a-In-Zn-O (cation ratio In:Zn = 2:1), Zn atom (bonded to 4 O; 3.85 Å from the defect) at an O vacancy (charge 0; the missing O was bonded to 3 In; nearest metals In at 1.7 Å, In at 2.1 Å, In at 3.4 Å, In at 3.6 Å and In at 3.8 Å) by r2SCAN (remark: not checked against measurements; a learned potential made the glass; it may ionize in a larger cell; with the core hole its sign may differ) => Zn 1s binding energy shift in the initial-state approximation, relative to the Zn mean in the pristine film -0.06 eV, Zn 1s BE shift (initial state only, same atom, defective minus pristine) -0.05 eV
non-crystalline In–Ga–Zn oxide with [In]:[Ga]:[Zn] = 2:1:3, Zn atom (with a share of the trapped electrons; neighbours O at 2.00, 2.02 and 2.09 Å; nearest metal In at 2.70 Å; 4.98 Å from the defect) at interstitial H (charge -1; as a hydroxyl; nearest metals Zn at 2.5 Å, Zn at 2.5 Å, In at 2.7 Å, Ga at 2.7 Å and Zn at 3.2 Å) by r2SCAN (remark: not checked against measurements; a learned potential made the glass; it may ionize in a larger cell; metals trap two of the electrons, and in HSE06 such forms are almost never as stable as charge +1; without the cell's charged background, about 0.2 eV higher per unit of positive charge; with the core hole its sign may differ) => Zn 1s binding energy shift in the initial-state approximation, relative to the Zn mean in the pristine film 0.40 eV, Zn 1s BE shift (initial state only, same atom, defective minus pristine) 0.35 eV
non-crystalline In–Ga–Zn oxide with [In]:[Ga]:[Zn] = 5:1:3, Zn atom (bonded to 4 O; 2.65 Å from the defect) at interstitial H (charge -1; as a hydroxyl; nearest metals Zn at 2.6 Å, In at 2.6 Å, Ga at 2.6 Å, Zn at 2.6 Å and Ga at 2.7 Å) by r2SCAN (remark: not checked against measurements; a learned potential made the glass; it may ionize in a larger cell; metals trap two of the electrons, and in HSE06 such forms are almost never as stable as charge +1; includes a lasting rearrangement of the glass; without the cell's charged background, about 0.2 eV higher per unit of positive charge; with the core hole its sign may differ) => Zn 1s binding energy shift in the initial-state approximation, relative to the Zn mean in the pristine film 0.11 eV, Zn 1s BE shift (initial state only, same atom, defective minus pristine) -0.36 eV
amorphous In-Ga-Zn oxide (In:Ga:Zn = 3:1:2), Zn atom (bonded to 4 O; 3.72 Å from the defect) at interstitial H (charge +1; as a hydroxyl; nearest metals Zn at 2.5 Å, In at 2.5 Å, In at 2.8 Å, In at 2.9 Å and Ga at 2.9 Å) by r2SCAN (remark: not checked against measurements; a learned potential made the glass; without the cell's charged background, about 0.2 eV higher per unit of positive charge; with the core hole its sign may differ) => Zn 1s binding energy shift in the initial-state approximation, relative to the Zn mean in the pristine film 0.19 eV, Zn 1s BE shift (initial state only, same atom, defective minus pristine) 0.04 eV